Calculated properties

| formula | system | method | binding energy Eb (Si_Hf× + Li_i• ⇌ (Si_Hf-Li_i)•, positive means attraction) [eV] |
|---|---|---|---|
| m-hafnium(IV) oxide | Si-for-Hf substitution neighboring the Li interstitial | r2SCAN | 1.06 |